First-principles data

According to PBEsol, Mg2Zn2Se3Te in No. 5 has a direction-averaged hole mass mh (harmonic mean) of 0.333 m₀, a shear modulus (VRH average) of 19.00 GPa, a VRH Young's modulus of 50.76 GPa, a ν (Hill average) of 0.336 and a polycrystalline longitudinal elastic wave velocity vl of 4.184 km/s.

According to PBEsol, KZnAuSe2 in No. 67 has a direction-averaged hole mass mh (harmonic mean) of 0.291 m₀ and a maximum phonon frequency at Γ (simulation cell) of 227.8 cm-1.